1. F on O's site in amorphous InGaZnO4 (cooled at 270 K/ps), at an O site originally bonded to Ga at 1.90 Å, Ga at 2.04 Å, In at 2.12 Å, In at 2.30 Å: HSE06 (relaxed in HSE06) (remark: a learned potential made the glass; not checked against measurements; one site in one model) reaction energy of filling the O vacancy (negative if favourable) (from ½F2, charge 0 when empty and +1 when filled, Fermi level at the conduction band minimum) -4.57 eV, reaction energy of filling the O vacancy (negative if favourable) (from ½F2, charge +2 when empty and +1 when filled, Fermi level at the conduction band minimum) -3.53 eV